DFT results

## Fe₆Cu₃PdNi₂ (space group P4/mmm), (001) biaxial strain, ε = -1.5%
HISS results
magnetic moment per atom: 1.68 μB/atom